DFT results

| Compound | Space group | Functional | Th 6d orbital occupancy per atom | EF-referenced center of mass of the occupied Th 6d partial DOS [eV] | Th 5f orbital occupancy per atom | EF-referenced center of mass of the occupied Th 5f partial DOS [eV] | Fe 3d orbital occupancy per atom | EF-referenced center of mass of the occupied Fe 3d partial DOS [eV] |
|---|---|---|---|---|---|---|---|---|
| Th2Fe2In | Cmmm | DFT-r2SCAN | 3.0 | -2.12 | 0.5 | -1.37 | 6.7 | -2.44 |